Simulation summary

Formula & Case & Functional & Remark & d$_{min}$(Mo-N) across the interface [angstrom] & d$_{min}$(Mo-Ta) across the interface [angstrom] \\
\hline
coincidence interface of Mo(110) with Ta-terminated WC-type TaN(0001) & 15:14 coincidence cell, rotation angle 0.4°, TaN strained by 1.4% and -0.7% & r2SCAN & an idealized interface & 3.87 & 2.72 \\